{"compound": "amorphous InGaZnO4 (cooled at 3 K/ps)", "system": "O atom (neighbours Ga at 1.80 Å (which has 3 O), Ga at 1.83 Å (4 O), Zn at 2.00 Å (4 O); 2.49 Å from the defect) at an O vacancy (charge +1; the missing O was bonded to 3 Ga; nearest metals Ga at 1.8 Å, Ga at 2.0 Å, Ga at 2.4 Å, Ga at 2.8 Å and Zn at 3.4 Å)", "method": "HSE06 on r2SCAN geometries", "remark": "a learned potential made the glass; this form is never the stable one in HSE06", "net s spin on the atom (in its PAW sphere) [electrons]": 0.005, "net p spin on the atom (in its PAW sphere) [electrons]": 0.061}
{"compound": "dehydrated amorphous SiO2 with strained, exposed Si sites and 1.4 free OH/nm²", "system": "Ga atom (in C2H6Ga; bonded to 2 C, and to O of the surface) of reacted GaMe3 (split into C2H6Ga (on O) and CH3 (on Si)), adsorption density 0.69 nm⁻²", "method": "r2SCAN ΔSCF on r2SCAN+rVV10 geometries", "remark": "its lab check passed, but had no case like this; one small patch, and a learned potential made the glass; the surface is metastable, as it has a lower form; its calibration, in a metal, may not carry over; other products may be lower", "core-level Ga 2p3/2 binding energy (from the vacuum level of the adsorbate-free surface, calibrated to one measured line) [eV]": 1123.66}